Computed values

adsorbed Ir monomer on Cu(110) stretched biaxially by 1.5%; transition-state theory on RPBE with r²SCAN+rVV10's prefactor (remark: not checked against measurements; the adatom is metastable, as it's lower once it enters or rearranges the surface); adatom hop rate per path along the easy diffusion direction at 25 °C 15000 s⁻¹; adatom hop rate per path along the easy diffusion direction at 100 °C 640000 s⁻¹; adatom hop rate per path along the easy diffusion direction at 250 °C 4.7e+07 s⁻¹; adatom hop rate per path along the easy diffusion direction at 400 °C 5.1e+08 s⁻¹
one adsorbed Mo atom on an Rh(111) substrate; transition-state theory on RPBE with PBEsol's prefactor (remark: the same calculation in r2SCAN+rVV10 missed its lab check on barriers); adatom hop rate per path along the easy diffusion direction at 25 °C 290000 s⁻¹; adatom hop rate per path along the easy diffusion direction at 100 °C 7.7e+06 s⁻¹; adatom hop rate per path along the easy diffusion direction at 250 °C 3.2e+08 s⁻¹; adatom hop rate per path along the easy diffusion direction at 400 °C 2.6e+09 s⁻¹
one Pt atom adsorbed on the bare (0001) surface of α-Al2O3; transition-state theory on HSE06//r²SCAN+rVV10 with r²SCAN+rVV10's prefactor (remark: the same calculation in r2SCAN+rVV10 missed its lab check on barriers); adatom hop rate per path along the easy diffusion direction at 25 °C 880 s⁻¹; adatom hop rate per path along the easy diffusion direction at 100 °C 68000 s⁻¹; adatom hop rate per path along the easy diffusion direction at 250 °C 9.9e+06 s⁻¹; adatom hop rate per path along the easy diffusion direction at 400 °C 1.5e+08 s⁻¹
one adsorbed Mn atom on an Ta(110) substrate; transition-state theory on PBEsol with r²SCAN+rVV10's prefactor (remark: the same calculation in r2SCAN+rVV10 missed its lab check on barriers); adatom hop rate per path along the easy diffusion direction at 25 °C 470000 s⁻¹; adatom hop rate per path along the easy diffusion direction at 100 °C 1.1e+07 s⁻¹; adatom hop rate per path along the easy diffusion direction at 250 °C 3.7e+08 s⁻¹; adatom hop rate per path along the easy diffusion direction at 400 °C 2.7e+09 s⁻¹
one adsorbed Gd atom on an Ag(111) substrate; transition-state theory on PBEsol with r²SCAN+rVV10's prefactor (remark: the same calculation in r2SCAN+rVV10 missed its lab check on barriers; only a scale, as the barrier is under 3 kT); adatom hop rate per path along the easy diffusion direction at 25 °C 4.2e+11 s⁻¹; adatom hop rate per path along the easy diffusion direction at 100 °C 5.1e+11 s⁻¹; adatom hop rate per path along the easy diffusion direction at 250 °C 6.4e+11 s⁻¹; adatom hop rate per path along the easy diffusion direction at 400 °C 7.2e+11 s⁻¹
one adsorbed P atom on an Co(0001) substrate; transition-state theory on r²SCAN+rVV10 with RPBE's prefactor (remark: this method missed its lab check on barriers; the program warned about an electronic state); adatom hop rate per path along the easy diffusion direction at 25 °C 1.1e+11 s⁻¹
one adsorbed Cl atom on an Mo(110) substrate; transition-state theory on RPBE with r²SCAN+rVV10's prefactor (remark: the same calculation in r2SCAN+rVV10 missed its lab check on barriers; only a scale, as the barrier is under 3 kT); adatom hop rate per path along the easy diffusion direction at 400 °C 3.7e+11 s⁻¹
a single Co adatom on Ru(0001); transition-state theory on PBEsol with r²SCAN+rVV10's prefactor (remark: the same calculation in r2SCAN+rVV10 missed its lab check on barriers); adatom hop rate per path along the easy diffusion direction at 25 °C 1.1e+07 s⁻¹; adatom hop rate per path along the easy diffusion direction at 100 °C 1.4e+08 s⁻¹; adatom hop rate per path along the easy diffusion direction at 250 °C 2.3e+09 s⁻¹; adatom hop rate per path along the easy diffusion direction at 400 °C 1.1e+10 s⁻¹
single Cu adatom on a single pseudomorphic layer of Au on W(110); transition-state theory on PBEsol with r²SCAN+rVV10's prefactor (remark: not checked against measurements; the added element's arrangement is assumed); adatom hop rate per path along the easy diffusion direction at 25 °C 1.7e+06 s⁻¹; adatom hop rate per path along the easy diffusion direction at 100 °C 2.8e+07 s⁻¹; adatom hop rate per path along the easy diffusion direction at 250 °C 7.1e+08 s⁻¹; adatom hop rate per path along the easy diffusion direction at 400 °C 4.2e+09 s⁻¹
one Ir adatom on Ir(111) with substitutional Ag at x = 0.25 in the first atomic layer; transition-state theory on PBEsol with r²SCAN+rVV10's prefactor (remark: not checked against measurements; the added element's arrangement is assumed); adatom hop rate per path along the easy diffusion direction at 25 °C 8.9e-18 s⁻¹; adatom hop rate per path along the easy diffusion direction at 100 °C 7.7e-12 s⁻¹; adatom hop rate per path along the easy diffusion direction at 250 °C 4.5e-05 s⁻¹; adatom hop rate per path along the easy diffusion direction at 400 °C 0.25 s⁻¹
a single Mn adatom on bare β-Si3N4(0001); transition-state theory on HSE06//r²SCAN+rVV10 with r²SCAN+rVV10's prefactor (remark: the same calculation in r2SCAN+rVV10 missed its lab check on barriers; the program warned about an electronic state; the surface is metastable, as it has a lower form); adatom hop rate per path along the easy diffusion direction at 25 °C 2.8e-14 s⁻¹; adatom hop rate per path along the easy diffusion direction at 100 °C 4.9e-09 s⁻¹; adatom hop rate per path along the easy diffusion direction at 250 °C 0.0045 s⁻¹; adatom hop rate per path along the easy diffusion direction at 400 °C 9.1 s⁻¹
one adsorbed Cu atom on an Al(100) substrate; transition-state theory on PBEsol with r²SCAN+rVV10's prefactor (remark: the same calculation in r2SCAN+rVV10 missed its lab check on barriers); adatom hop rate per path along the easy diffusion direction at 25 °C 4.4e-07 s⁻¹; adatom hop rate per path along the easy diffusion direction at 100 °C 0.0029 s⁻¹; adatom hop rate per path along the easy diffusion direction at 250 °C 68 s⁻¹; adatom hop rate per path along the easy diffusion direction at 400 °C 18000 s⁻¹
a single Mo adatom on bare TiN(100); transition-state theory on RPBE with r²SCAN+rVV10's prefactor (remark: the same calculation in r2SCAN+rVV10 missed its lab check on barriers; the program warned about an electronic state; functionals disagree on its spin); adatom hop rate per path along the easy diffusion direction at 25 °C 440000 s⁻¹; adatom hop rate per path along the easy diffusion direction at 100 °C 9.1e+06 s⁻¹; adatom hop rate per path along the easy diffusion direction at 250 °C 2.8e+08 s⁻¹; adatom hop rate per path along the easy diffusion direction at 400 °C 1.9e+09 s⁻¹
lone platinum adatom on monolayer MoS2; transition-state theory on PBEsol with r²SCAN+rVV10's prefactor (remark: the same calculation in r2SCAN+rVV10 missed its lab check on barriers); adatom hop rate per path along the easy diffusion direction at 25 °C 6.1 s⁻¹; adatom hop rate per path along the easy diffusion direction at 100 °C 1400 s⁻¹; adatom hop rate per path along the easy diffusion direction at 250 °C 720000 s⁻¹; adatom hop rate per path along the easy diffusion direction at 400 °C 2.3e+07 s⁻¹
Rh_1 on clean GaAs(110); transition-state theory on PBEsol with r²SCAN+rVV10's prefactor (remark: the same calculation in r2SCAN+rVV10 missed its lab check on barriers; it lies within the top layers, so is no ordinary adatom); adatom hop rate per path along the easy diffusion direction at 25 °C 1.7e-05 s⁻¹; adatom hop rate per path along the easy diffusion direction at 100 °C 0.047 s⁻¹; adatom hop rate per path along the easy diffusion direction at 250 °C 380 s⁻¹; adatom hop rate per path along the easy diffusion direction at 400 °C 57000 s⁻¹
single adsorbed niobium atom on bare (0001)-oriented theta-TaN terminated by its tantalum plane; transition-state theory on r²SCAN+rVV10 with rev-vdW-DF2's prefactor (remark: this method missed its lab check on barriers; the program warned about an electronic state; the slab's magnetism may be an artefact; only a scale, as the barrier is under 3 kT); adatom hop rate per path along the easy diffusion direction at 400 °C 9.5e+10 s⁻¹